aqueous-phase Si–N bond breaking by HF in silicon nitride modeled by the SiF$_3$-NHSiH$_3$ cluster, microsolvated with 1 extra H2O, 1 mol·L⁻¹ etchant, associative (via adduct) by ωB97M-V/C-PCM//B3LYP-D4 (remark: this method missed its lab check; the change with temperature is unreliable; rough, as its top isn't a saddle; ωB97M-V's Si-N barriers are far below those from measured etch rates) → log10 of the Eyring rate constant per bond (s⁻¹) at 80 °C and 1 M etchant 2.0